scalar-relativistic r²SCAN run on phosphorus–scandium neutral-atom pair in isolation, lowest electronic state found, positive if the Sc end is positive finished: dipole moment (0.45 Å apart) = 5.33 D, dipole moment (0.5 Å apart) = 5.47 D, dipole moment (0.6 Å apart) = 5.11 D, dipole moment (0.7 Å apart) = 3.13 D, dipole moment (0.8 Å apart) = 2.99 D, dipole moment (0.9 Å apart) = 2.43 D